Calculations on the (0 1 0) face of InGaAs$_2$ (Cm, No. 8) (4.2 Å film) with PBE yield an electron affinity of 3.66 eV.
Calculations on a (110)-oriented film of metallic rhodium (about 13 Å thick, with Ru for the outermost Rh) with PBE yield a work function of 4.50 eV.
With LAK, we obtain for neutral Sb on the Al site (next to 2 P and 2 Sb) in Al$_4$P$_3$Sb (Amm2, No. 38) (32-atom cell) a calculated gap between filled and empty levels of 0.000 eV.
With PET-OMat-S (machine-learned potential), we obtain for B$_3$N$_2$P (P3m1, No. 156) a shear modulus (Hill average) of 194.1 GPa, a Young's modulus (Hill average) of 462.3 GPa, an elastic constant C11 of 458.2 GPa, an elastic constant C12 of 110.0 GPa, an elastic constant C13 of 118.1 GPa and an elastic constant C33 of 664.1 GPa.
With PBE+D3(BJ), we obtain for SrAg2 (Imma) a density of states within about 0.2 eV of the Fermi level of 0.357 states/eV per atom.
With PBE, we obtain for a neutral Ti-on-Nb antisite in TiNbC2 (R-3m) (28-atom cell, from the pure elements) a defect formation energy of -0.51 eV.
Calculations on orthorhombic zinc silicon nitride with BLYP yield an energy of formation of -0.91 eV per atom.
With PBEsol, we obtain for a neutral Ni vacancy defect (site 1 of 2) in IrPtNi$_2$Si$_4$ (Pm, No. 6) (32-atom cell, from the pure elements) a defect formation energy of 2.15 eV.
With HSE03, we obtain for Si substituting for As (site 3 of 3) in a sheet of Ge2AsP (11.1% Si) (remark: doubtful) an electron affinity of 4.78 eV.
With r2SCAN, we obtain for B2 MgAg a density of states within about 0.4 eV of the Fermi level of 0.269 states/eV per atom.
Calculations on Al$_2$GaB$_3$N$_3$P$_3$ (P31m, No. 157) with BLYP (remark: doubtful: it includes the strain energy of another functional's geometry) yield an energy of formation of -0.66 eV per atom.
Calculations on the (11-20) face of WC-type tantalum(III) nitride (8.8 Å film) with PET-MAD-S 1.6 (machine-learned potential) yield a surface energy of 3.33 J/m².